compound; space group; system; theory; average DOS within approximately ±0.2 eV of the Fermi level [states/eV per atom]
tetragonal PdTa8(100) slab; No. 139; 9.6 Å film; LDA; 1.103